First-principles data

| Formula | Case | Method | Remark | Result |
|---|---|---|---|---|
| initially bare α-Al2O3(0001), after replacing 0.7 O per nm² by 2 F each | reaction O(surface) + F2(g) → 2 F(surface) + 1/2 O2(g), 1.37 nm² cell | rev-vdW-DF2//r²SCAN+rVV10 | not checked against measurements | ΔE<sub>r</sub> averaged over coverage from 0 to this value -5.47 eV |
| hydroxylated β-Ga<sub>2</sub>O<sub>3</sub>(010) (terminal OH: 5.8 nm⁻², bridging OH: 5.8 nm⁻²) after 0.7 OH → F substitutions per nm² | reaction OH(surface) + 1/2 F2(g) → F(surface) + 1/2 O2(g) + 1/2 H2(g), surface area of 1.37 nm² per cell | HSE06//r²SCAN+rVV10 | not checked against measurements | ΔE<sub>r</sub> averaged over coverage from 0 to this value -0.75 eV |
| hydroxylated wurtzite ZnO(0001) with 5.6 bridging OH per nm², after adsorbing 3.7 HCl per nm² | reaction HCl(g) → HCl(surface, split or whole), surface area of 1.08 nm² per cell | (RPA+rSE)@PBEsol//r²SCAN+rVV10 | not checked against measurements; a rebuilt layer, which a real surface needn't reach; the polar slab has an unscreened field | ΔE<sub>r</sub> averaged over coverage from 0 to this value -1.95 eV |
| AlN(10-10), with one OH on each top Al and one H on each top N, after replacing 6.5 OH per nm² by Cl | reaction OH(surface) + 1/2 Cl2(g) → Cl(surface) + 1/2 O2(g) + 1/2 H2(g), 0.93 nm² cell | HSE06//r²SCAN+rVV10 | not checked against measurements; the starting surface has a lower form | ΔE<sub>r</sub> averaged over coverage from 0 to this value 1.61 eV |
| rearranged form of fluorinated monoclinic ZrO2(-111), with F, after adsorbing 6.0 HF per nm² | reaction HF(g) → HF(surface, split or whole), 1.33 nm² cell | HSE06//r²SCAN+rVV10 | not checked against measurements; a rebuilt layer, which a real surface needn't reach | ΔE<sub>r</sub> averaged over coverage from 0 to this value -0.97 eV; average reaction energy from 4.5 per nm² to this coverage -1.09 eV |
| TiN(100) + 2.8 H/nm² (adsorbed on the bare surface) | reaction 1/2 H2(g) → H(surface), surface area of 0.71 nm² per cell | rev-vdW-DF2//r²SCAN+rVV10 | not checked against measurements | ΔE<sub>r</sub> averaged over coverage from 0 to this value 0.31 eV; average reaction energy from 1.4 per nm² to this coverage 0.35 eV |
| initially bare Ge(100), with buckled dimers (p(2×2)), after adsorbing 9.4 N per nm² | reaction 1/2 N2(g) → N(surface), 1.28 nm² cell | HSE06//r²SCAN+rVV10 | r2SCAN+rVV10 missed its lab check on metals; a rebuilt layer, which a real surface needn't reach | ΔE<sub>r</sub> averaged over coverage from 0 to this value 0.26 eV; average reaction energy from 6.2 per nm² to this coverage 0.14 eV |
| rearranged form of bare C54-TiSi2(001), after adsorbing 0.6 Cl per nm² | reaction 1/2 Cl2(g) → Cl(surface), surface area of 1.57 nm² per cell | r²SCAN+rVV10 | not checked against measurements; a rebuilt layer, which a real surface needn't reach | ΔE<sub>r</sub> averaged over coverage from 0 to this value -2.92 eV |
| initially bare Cu(110), after adsorbing 8.4 Br per nm² | reaction HBr(g) → Br(surface) + 1/2 H2(g), 0.72 nm² cell | RPBE//r²SCAN+rVV10 | r2SCAN+rVV10 missed its lab check | ΔE<sub>r</sub> averaged over coverage from 0 to this value -0.71 eV |
| reorganized form of the bare monoclinic HfO<sub>2</sub> (001) facet after HCl adsorption to a coverage of 5.7 nm⁻² | reaction HCl(g) → HCl(surface, split or whole), surface area of 1.05 nm² per cell | r²SCAN+rVV10 | not checked against measurements; a rebuilt layer, which a real surface needn't reach | ΔE<sub>r</sub> averaged over coverage from 0 to this value -1.80 eV; average reaction energy from 2.8 per nm² to this coverage -1.40 eV |
| β-Si<sub>3</sub>N<sub>4</sub>(0001) (initially 6.0 F/nm² + 6.0 NH/nm²) after 1.3 (N → 3 F) exchanges per nm² | reaction N(surface) + 3 HF(g) → 3 F(surface) + NH3(g), surface area of 1.50 nm² per cell | HSE06//r²SCAN+rVV10 | not checked against measurements; a rebuilt layer, which a real surface needn't reach | ΔE<sub>r</sub> averaged over coverage from 0 to this value -1.92 eV; average reaction energy from 0.7 per nm² to this coverage -1.59 eV |
| α-cristobalite SiO<sub>2</sub>(101) with a single-silanol density of 4.9 nm⁻², after 0.6 nm⁻² of OH were swapped for Cl | reaction OH(surface) + 1/2 Cl2(g) → Cl(surface) + 1/2 O2(g) + 1/2 H2(g), surface area of 1.63 nm² per cell | rev-vdW-DF2//r²SCAN+rVV10 | not checked against measurements | ΔE<sub>r</sub> averaged over coverage from 0 to this value 1.73 eV |
| single-layer MoS<sub>2</sub> after substitution of 11.5 S/nm² by Cl | reaction S(surface) + 1/2 Cl2(g) → Cl(surface) + 1/2 S2(g), surface area of 1.40 nm² per cell | rev-vdW-DF2//r²SCAN+rVV10 | not checked against measurements | ΔE<sub>r</sub> averaged over coverage from 0 to this value 1.05 eV |
| H-passivated Si(111) (one H per top Si atom) in which 0.9 H/nm² have been swapped for F | reaction H(surface) + 1/2 F2(g) → F(surface) + 1/2 H2(g), surface area of 1.15 nm² per cell | RPBE//r²SCAN+rVV10 | r2SCAN+rVV10 missed its lab check on metals | ΔE<sub>r</sub> averaged over coverage from 0 to this value -3.54 eV |
| H-adsorbed a-InGaZnO<sub>4</sub> (surface density 12.0 H nm⁻², no preadsorbed species) | reaction H(g) → H(surface), surface area of 1.16 nm² per cell | HSE06//r²SCAN+rVV10 | not checked against measurements; a rebuilt layer, which a real surface needn't reach; one patch of a glass that a learned potential made | ΔE<sub>r</sub> averaged over coverage from 0 to this value -2.66 eV |
| GaN(0001), with OH on three in four of the top Ga atoms and H2O on the rest, after replacing 8.6 OH per nm² by F | reaction OH(surface) + HF(g) → F(surface) + H2O(g), 1.05 nm² cell | HSE06//r²SCAN+rVV10 | not checked against measurements; the polar slab has an unscreened field; the starting surface has a lower form | ΔE<sub>r</sub> averaged over coverage from 0 to this value -0.24 eV; average reaction energy from 5.7 per nm² to this coverage -0.10 eV |
| OH-covered anatase TiO<sub>2</sub>(001) with 4.7 nm⁻² on-top OH, after one-for-one F-for-OH exchange of 3.1 OH nm⁻² | reaction OH(surface) + HF(g) → F(surface) + H2O(g), surface area of 1.28 nm² per cell | RPBE//r²SCAN+rVV10 | not checked against measurements; a rebuilt layer, which a real surface needn't reach | ΔE<sub>r</sub> averaged over coverage from 0 to this value -0.51 eV; average reaction energy from 1.6 per nm² to this coverage -0.46 eV |
| Pt(111) slab, initially bare, with Cl surface coverage of 11.2 atoms per square nanometre | reaction Cl(g) → Cl(surface), surface area of 0.80 nm² per cell | r²SCAN+rVV10 | this method missed its lab check; a rebuilt layer, which a real surface needn't reach; r2SCAN+rVV10's magnetism here may be an artefact | ΔE<sub>r</sub> averaged over coverage from 0 to this value -2.62 eV |
| initially bare Si0.5Ge0.5(100), with buckled dimers (p(2×2)), after adsorbing 9.8 Br per nm² | reaction HBr(g) → Br(surface) + 1/2 H2(g), surface area of 1.23 nm² per cell | rev-vdW-DF2//r²SCAN+rVV10 | r2SCAN+rVV10 missed its lab check on metals; a rebuilt layer, which a real surface needn't reach; one random arrangement of the alloy | ΔE<sub>r</sub> averaged over coverage from 0 to this value -1.12 eV |
| Al(111) slab, initially bare, with O surface coverage of 21.8 atoms per square nanometre | reaction O(g) → O(surface), surface area of 0.83 nm² per cell | rev-vdW-DF2//r²SCAN+rVV10 | r2SCAN+rVV10 missed its lab check; a rebuilt layer, which a real surface needn't reach | ΔE<sub>r</sub> averaged over coverage from 0 to this value -8.02 eV |
| (0001) surface of 4H-polytype SiC after F displaces 1.0 OH per nm² from an adlayer of one OH on each top Si | reaction OH(surface) + HF(g) → F(surface) + H2O(g), surface area of 0.98 nm² per cell | r²SCAN+rVV10 | this method missed its lab check on metals; on the hexagonally stacked one of this polytype's two terraces; the starting surface has a lower form | ΔE<sub>r</sub> averaged over coverage from 0 to this value -0.18 eV |
| Mo(110) slab, initially bare, with F surface coverage of 10.7 atoms per square nanometre | reaction F(g) → F(surface), surface area of 0.84 nm² per cell | RPBE//r²SCAN+rVV10 | r2SCAN+rVV10 missed its lab check | ΔE<sub>r</sub> averaged over coverage from 0 to this value -4.62 eV |
| initially bare Ni(111), after adsorbing 14.4 S per nm² | reaction 1/2 S2(g) → S(surface), 0.62 nm² cell | rev-vdW-DF2//r²SCAN+rVV10 | r2SCAN+rVV10 missed its lab check; a rebuilt layer, which a real surface needn't reach; its electronic state is in doubt | ΔE<sub>r</sub> averaged over coverage from 0 to this value -2.01 eV; average reaction energy from 9.6 per nm² to this coverage -1.52 eV |
| Ru(0001) slab, initially bare, with Br surface coverage of 11.9 atoms per square nanometre | reaction 1/2 Br2(g) → Br(surface), surface area of 0.76 nm² per cell | RPBE//r²SCAN+rVV10 | r2SCAN+rVV10 missed its lab check; a rebuilt layer, which a real surface needn't reach | ΔE<sub>r</sub> averaged over coverage from 0 to this value -0.88 eV; average reaction energy from 7.9 per nm² to this coverage 0.11 eV |